Calculated properties

With a constant relaxation time in r2SCAN with spin-orbit coupling, we obtain for trigonal ScSeCl [P3m1] (temperature: 600, doping: 21) an n-type Seebeck coefficient S (CRTA, n = 10²¹ cm⁻³, T = 600 K) of -199 uV/K and a Seebeck coefficient at 600 K and a hole concentration of 10²¹ cm⁻³ in the constant relaxation time approximation of 132 uV/K.